Computed values

Task: estimate the HSE06-D3(BJ)//r2SCAN+rVV10 result for the reaction Mo(CO)5* + H2 → Mo(CO)4(H2)* + CO on wurtzite CoO(0001) with 5.7 bridging OH per nm² (a model of cobalt's native oxide), carrying the product of Mo(CO)6 → Mo(CO)5* + CO (in-plane cell area 1.40 nm²) (remark: not checked against measurements).
Answer: reaction energy (from the separated reactants to the adsorbed products) 0.74 eV, reaction energy (from the separated reactants to the separated products) 1.00 eV and desorption energy of the gaseous product 0.26 eV

Q: What does r2SCAN+rVV10 give for the reaction Ru(PhEt)(Et-chd) → Ru(PhEt)* + Et-chd (Ru(PhEt)(Et-chd) = (1-ethyl-1,4-cyclohexadiene)(ethylbenzene)ruthenium) on a-SiO2 (F coverage: 4.1 nm⁻²) (in-plane cell area 1.45 nm²) (remark: not checked against measurements; a structure isn't fully relaxed; one patch of a glass that a learned potential made; the slab has a lower form)?
A: The reaction energy (from the separated reactants to the separated products) is 2.90 eV.

Task: estimate the r2SCAN+rVV10 result for the reaction Mo(cht)(CO)2* + H2 → MoH(cht)(CO)2* + H* (with that H on an atom that held the fragment, with further changes of bonds) on a-HfO2 (6.7 OH nm⁻²) bearing Mo(cht)(CO)2* from Mo(cht)(CO)3 → Mo(cht)(CO)2* + CO (in-plane cell area 1.19 nm²) (remark: not checked against measurements; one patch of a glass that a learned potential made; other bonds change too; the precursor's own reaction is doubtful; the reference surface relaxed to a lower form; the surface rearranged as it relaxed).
Answer: reaction energy (from the separated reactants to the adsorbed products) 0.46 eV

Task: estimate the rev-vdW-DF2//r2SCAN+rVV10 result for the reaction Mo(PhEt)2 → Mo(PhEt)* + PhEt* (Mo(PhEt)2 = bis(ethylbenzene)molybdenum) on bare Co(0001) surface (in-plane cell area 1.47 nm²) (remark: not checked against measurements; a structure isn't fully relaxed).
Answer: reaction energy (from the separated reactants to the adsorbed products) -2.90 eV

Q: What does r2SCAN+rVV10 give for the reaction C6H6N* + H2 → aniline + H* at a full inhibitor layer of aniline (bound by aniline + OH* → C6H6N* + H2O; 2.7 per nm²) on amorphous MoO3 with 4.1 OH per nm² (a model of molybdenum's native oxide) (1.46 nm² cell) (remark: this method missed its lab check on layers' densities and losses; one patch of a glass that a learned potential made)?
A: The reaction energy (from the separated reactants to the adsorbed products) is 0.39 eV.

Q: What does optB88-vdW//r2SCAN+rVV10 give for the reaction [C2H6N]* + HfCl4 → Cl* + [C2H6N]HfCl3 at a full inhibitor layer of bis(dimethylamino)dimethylsilane (bound by SiMe2(NMe2)2 → SiC4H12N* + C2H6N*; 1.3 per nm²) on bare cubic TaN(100), distorted (in-plane cell area 1.54 nm²) (remark: not checked against measurements; in the adsorbed product the ligand only bridges to the surface; its electronic state is in doubt; the ideal slab's distortion is peculiar to this cell)?
A: The reaction energy (from the separated reactants to the adsorbed products) is -0.16 eV.

Q: What does HSE06-D3(BJ)//r2SCAN+rVV10 give for the reaction Ru(acac)3 → Ru(acac)2* + acac* (Ru(acac)3 = tris(acetylacetonato)ruthenium) on amorphous Al2O3 with 7.2 OH/nm² (in-plane cell area 2.22 nm²) (remark: not checked against measurements; one patch of a glass that a learned potential made; the slab has a lower form)?
A: The reaction energy (from the separated reactants to the adsorbed products) is -0.39 eV.

Q: What does rev-vdW-DF2//r2SCAN+rVV10 give for the reaction Ge-H* + Ru(EtCp)2 → Ge-Ru(EtCp)* + EtCpH (Ru(EtCp)2 = bis(ethylcyclopentadienyl)ruthenium) on 2×1-reconstructed Ge(100) with both atoms of each dimer terminated by one H apiece (in-plane cell area 1.28 nm²) (remark: not checked against measurements)?
A: The reaction energy (from the separated reactants to the adsorbed products) is 0.62 eV, the reaction energy (from the separated reactants to the separated products) is 1.76 eV and the desorption energy of the gaseous product is 1.15 eV.

Task: estimate the rev-vdW-DF2//r2SCAN+rVV10 result for the reaction Si-H* + MoOCl4 → Si-MoOCl3* + HCl on Si(110), with one H on each top Si atom (1.25 nm² cell) (remark: not checked against measurements).
Answer: reaction energy (from the separated reactants to the adsorbed products) 0.44 eV, reaction energy (from the separated reactants to the separated products) 0.66 eV, reaction energy (from the separated reactants to the separated products, with the surface annealed) 0.42 eV and desorption energy of the gaseous product 0.21 eV

Task: estimate the r2SCAN+rVV10 result for the reaction Mo(C6H6)* + H2 → MoH(C6H6·H)* on AlN(0001), with NH2 on three in four of the top Al atoms and NH3 on the rest, carrying the product of Mo(C6H6)2 → Mo(C6H6)* + C6H6 (in-plane cell area 1.00 nm²) (remark: not checked against measurements; the polar slab has an unscreened field; the precursor's own reaction is doubtful).
Answer: reaction energy (from the separated reactants to the adsorbed products) -0.45 eV

Task: estimate the HSE06-D3(BJ)//r2SCAN+rVV10 result for the reaction O-H* + RuO4 → O-RuO3(OH)* on hydroxylated hexagonal La2O3(0001) (10.0 OH/nm²) (in-plane cell area 1.20 nm²) (remark: not checked against measurements; the slab has a lower form; the surface has many forms, and lower ones may exist).
Answer: reaction energy (from the separated reactants to the adsorbed products, with the surface annealed) -0.46 eV

Task: estimate the rev-vdW-DF2//r2SCAN+rVV10 result for the reaction MoO2Cl2 → MoO2Cl* + Cl* at a full inhibitor layer of (dimethylamino)trimethylsilane (bound by SiMe3(NMe2) → SiC5H14N* + ½ H2; 1.9 per nm²), less one molecule per cell, on bare Cu(110) surface (in-plane cell area 1.08 nm²) (remark: not checked against measurements).
Answer: reaction energy (from the separated reactants to the adsorbed products) -2.34 eV

Task: estimate the RPBE//r2SCAN+rVV10 result for the reaction C3H8ClSi* → CH2* + C2H6ClSi* at a full inhibitor layer of chlorotrimethylsilane (bound by SiMe3Cl → SiC3H8Cl* + ½ H2; 2.5 per nm²) on bare Ru(0001) surface (in-plane cell area 1.57 nm²) (remark: r2SCAN+rVV10 missed its lab check on layers' densities and losses; some of the layer's molecules broke further as it was packed; the products may lie far above their lowest places).
Answer: reaction energy (to the adsorbed products) -0.08 eV

Q: What does rev-vdW-DF2//r2SCAN+rVV10 give for the reaction [C4H9O3P]H* + Hf(NMe2)4 → [C4H9O3P]Hf(NMe2)3* + HNMe2 (Hf(NMe2)4 = tetrakis(dimethylamido)hafnium) at a full inhibitor layer of butylphosphonic acid (bound by BuPO3H2 + OH* → PC4H10O3* + H2O; 1.4 per nm²), less one molecule per cell, on amorphous WO3 with an OH density of 4.1 nm⁻², as a model of native W oxide (in-plane cell area 1.46 nm²) (remark: not checked against measurements; may be too low, as electrons probably enter the slab's coarsely sampled conduction band; one patch of a glass that a learned potential made)?
A: The reaction energy (from the separated reactants to the adsorbed products) is -2.64 eV and the reaction energy (from the separated reactants to the separated products) is -1.64 eV.

Task: estimate the r2SCAN+rVV10 result for the reaction MoO2Cl2 → MoOCl2* + O* at a full inhibitor layer of butanethiol (bound by BuSH → C4H9S* + H*; 4.4 per nm²), less one molecule per cell, on bare NiSi(010) slab cut from the Pnma cell with b as its shortest edge (in-plane cell area 1.13 nm²) (remark: not checked against measurements; the reference layer relaxed to a lower form; the slab has a lower form).
Answer: reaction energy (from the separated reactants to the adsorbed products) -2.70 eV

Task: estimate the r2SCAN+rVV10 result for the reaction RuO4 → Ru* + O* + O* + O* + O* (in which further bonds part too) on bare Ta(110) surface (in-plane cell area 1.23 nm²) (remark: not checked against measurements; other bonds change too).
Answer: reaction energy (from the separated reactants to the adsorbed products) -17.40 eV

Task: estimate the optB88-vdW//r2SCAN+rVV10 result for the reaction [C4H9S]* + WCl5 → Cl* + [C4H9S]WCl4 at a full inhibitor layer of butanethiol (bound by BuSH → C4H9S* + ½ H2; 6.1 per nm²) on bare W(110) surface (in-plane cell area 1.48 nm²) (remark: not checked against measurements).
Answer: reaction energy (from the separated reactants to the adsorbed products) 0.95 eV

Q: What does RPBE//r2SCAN+rVV10 give for the reaction MoO2(acac)2 → C10H13MoO6* + H* (by C-H scission, with the H going to the surface's N; MoO2(acac)2 = bis(acetylacetonato)dioxomolybdenum) on bare TiN(100) surface (in-plane cell area 1.78 nm²) (remark: not checked against measurements)?
A: The reaction energy (from the separated reactants to the adsorbed products) is -0.72 eV.

Q: What does rev-vdW-DF2//r2SCAN+rVV10 give for the reaction N-H* + Ru(tmm)(CO)3 → N-Ru(CO)3(tmm·H)* (Ru(tmm)(CO)3 = tricarbonyl(trimethylenemethane)ruthenium) at a full inhibitor layer of phenol (bound by phenol → C6H5O* + H*; 1.7 per nm²), less one molecule per cell, on amorphous Si3N4, surface groups: 4.3 NH2/nm² + 4.3 NH/nm² (in-plane cell area 1.16 nm²) (remark: not checked against measurements; its edge-sharing tetrahedra may be unusually reactive; one patch of a glass that a learned potential made; the slab has a lower form)?
A: The reaction energy (from the separated reactants to the adsorbed products) is -0.24 eV.

Q: What does optB88-vdW//r2SCAN+rVV10 give for the reaction AlCl3 → AlCl2* + Cl* at a full inhibitor layer of (dimethylamino)trimethylsilane (bound by SiMe3(NMe2) → SiC5H14N* + ½ H2; 2.0 per nm²) on bare Mo(110) (1.54 nm² cell) (remark: not checked against measurements; other bonds change too; the inhibitors move aside, over an unknown barrier)?
A: The reaction energy (from the separated reactants to the adsorbed products) is -2.72 eV.